slab model of the orthorhombic Pca21 ZrO2 (001) surface (free-standing, 6 cation layers), Ps ∥ c, 1×2, 2 OH⁻ added on the face the polarization points toward and 2 H⁺ on the opposite face, 1 La for Zr with 1 F for O per 53 Å² cell, dopants in the first cation layer at the face the polarization points toward; r²SCAN on r²SCAN+rVV10 geometries (remark: not checked against measurements); La solution energy with hexagonal La2O3 and HF as sources and monoclinic ZrO2 and H2O as sinks -2.262 eV per La
a free-standing (-111) film of 6 cation layers cut from monoclinic (P21/c) HfO2, 2×1 cell, bare, doped with 2 La for Hf and 1 O vacancy per 87 Å² cell, dopants in the second cation layer; r²SCAN+rVV10 (remark: not checked against measurements); La doping energy ΔE with uptake of La2O3 (hexagonal) and release of HfO2 (monoclinic) 1.112 eV per La; vacuum-level step change ΔΔE_vac (doped minus undoped, dopant side minus opposite side) -0.18 eV
slab model of the orthorhombic Pca21 Hf0.5Zr0.5O2 (111) surface (free-standing, 6 cation layers), polar along c, Hf and Zr alternating plane by plane, 1×2 supercell, 2 OH⁻ added to the positive end and 2 H⁺ added to the negative end of the polarization, 2 La replacing Hf and 1 missing O per 91 Å² cell, dopants placed in the outermost cation layer at the negative end; r²SCAN on r²SCAN+rVV10 geometries (remark: not checked against measurements; includes a lasting rearrangement of the host); La doping energy ΔE with uptake of La2O3 (hexagonal) and release of HfO2 (monoclinic) -1.039 eV per La